Simulation summary

wurtzite-stannite Cu2MnS4Si, Te replacing S (Te_S) (site 2 of 3), 1 in 16 | r2SCAN+rVV10 | energy of substitution 1.6 eV
B11 AgTi (P4/nmm), Na replacing Ti (Na_Ti), 1 in 16 | PET-MAD-S 1.6 (machine-learned potential) | energy of substitution 2.3 eV
Na2TlAs (P21/m), Li substituting for Na (next to 4 As, 5 Na and 3 Tl), 1 in 24 | r2SCAN+rVV10 | energy of substitution -0.2 eV
CSV2 (P63/mmc), Cr replacing vanadium (Cr_V), 1 in 16 | mBEEF (remark: doubtful: it includes the strain energy of another functional's geometry) | energy of substitution 0.9 eV
AuCoNSr2 (P4/mmm), Ga replacing Au (Ga_Au), 1 in 6 | BEEF-vdW (remark: doubtful: it includes the strain energy of another functional's geometry) | energy of substitution 1.1 eV
GaIr2Mn (Fm-3m), Cr replacing Mn (Cr_Mn), 1 in 8 | r²SCAN | energy of substitution 0.3 eV
WMoS3Se (Pmc21), Cl substituting for S (site 3 of 3), 1 in 12 | HSE06+D3(BJ) (remark: doubtful: it includes the strain energy of another functional's geometry) | energy of substitution 1.6 eV
GaNTi2 (P63/mmc), Ge replacing Ga (Ge_Ga), 1 in 8 | r²SCAN | energy of substitution 0.0 eV
Al6AsP5 (C222), Hg replacing Al (Hg_Al) (next to 1 As and 3 P), 1 in 24 | SCAN (remark: doubtful: it includes the strain energy of another functional's geometry) | energy of substitution 2.8 eV
wurtzite-derived Mg2N3P, Co replacing Mg (Co_Mg), 1 in 12 | MACE-MPA-0 (machine-learned potential) | energy of substitution 3.4 eV
Pb4Sn2STe5 (P3m1), Bi substituting for Te (site 3 of 5), 1 in 20 | GGA-PBEsol (remark: doubtful) | energy of substitution 1.2 eV
AgCl6Li2Tl (R3), In replacing Tl (In_Tl), 1 in 4 | HSE | energy of substitution -2.0 eV
AuCu2Y4Zn (R-3m), Li replacing Au (Li_Au), 1 in 4 | PET-OMat-S (machine-learned potential) | energy of substitution 2.0 eV
AuPt12Sb3 (P4/mmm), Zn replacing Pt (Zn_Pt) (site 1 of 5), 1 in 24 | r²SCAN | energy of substitution -1.0 eV
Mg3Pt3Zn2 (P63/mcm), Al substituting for Zn, 1 in 8 | r2SCAN+SOC (remark: doubtful: it includes the strain energy of another functional's geometry) | energy of substitution -0.8 eV
delta-hafnium nitride, Cl replacing N (Cl_N), 1 in 27 | SCAN+rVV10 (remark: doubtful: it includes the strain energy of another functional's geometry) | energy of substitution 5.6 eV
PdSe2 (palladium diselenide) (Pa-3), Ca replacing Pd (Ca_Pd), 1 in 16 | HSE (remark: doubtful: it includes the strain energy of another functional's geometry) | energy of substitution -2.6 eV
As4Ga7Sb3 (P1), Se replacing Sb (Se_Sb) (site 1 of 3), 1 in 6 | PET-MAD-S 1.6 (machine-learned potential) | energy of substitution -0.4 eV
HfS2Se2Ta (C2/m), Br replacing S (Br_S), 1 in 12 | PET-MAD-S 1.6 (machine-learned potential) (remark: doubtful: it includes the strain energy of another functional's geometry) | energy of substitution 0.0 eV
Nb3Rh (Pm-3n), Co replacing Rh (Co_Rh), 1 in 8 | HSE | energy of substitution 2.1 eV
C5Si4Ta (P3m1), Bi replacing Ta (Bi_Ta), 1 in 4 | SCAN (remark: doubtful: it includes the strain energy of another functional's geometry) | energy of substitution 4.5 eV
ordered Ta1.5Nb0.5VC3 (P3m1), Mn replacing vanadium (Mn_V) (site 2 of 2), 1 in 8 | MACE-MPA-0 (machine-learned potential) | energy of substitution 1.9 eV
C3Cr2Ta4 (P3m1), Nb replacing Ta (Nb_Ta) (site 4 of 4), 1 in 16 | GGA-PBEsol | energy of substitution 0.2 eV
Ca2Au3Ga4Al (C222), In substituting for Ga (site 2 of 3), 1 in 12 | HSE | energy of substitution 0.2 eV
L12 AgPt3, Mg replacing Pt (Mg_Pt), 1 in 24 | r2SCAN+D3(BJ)+SOC (remark: doubtful: it includes the strain energy of another functional's geometry) | energy of substitution -1.7 eV
Ge2IrMg4Rh (P-6m2), Si replacing Ge (Si_Ge) (next to 3 Ir), 1 in 8 | GGA-PBEsol | energy of substitution -0.4 eV
Ga5Al2As5Sb2 (P1), Hg substituting for Ga (site 1 of 5), 1 in 10 | PET-OMat-S (machine-learned potential) | energy of substitution 1.1 eV
GaPtSr (P-6m2), Cd replacing Ga (Cd_Ga), 1 in 8 | MACE-MPA-0 (machine-learned potential) | energy of substitution 0.6 eV
damiaoite (In2Pt), W replacing Pt (W_Pt), 1 in 8 | MS0 | energy of substitution 4.7 eV
N3PZn2 (Cmc21), As replacing P (As_P), 1 in 6 | r2SCAN+D3(BJ)-ATM | energy of substitution 2.8 eV
ordered Sc2CS0.5Se0.5 (P-6m2), Si replacing C (Si_C), 1 in 8 | r2SCAN+SOC (remark: doubtful: it includes the strain energy of another functional's geometry) | energy of substitution 1.9 eV
TaNi14Ga (P4/mmm), Pd substituting for Ni (site 1 of 5), 1 in 28 | PET-OMat-S (machine-learned potential) | energy of substitution 0.1 eV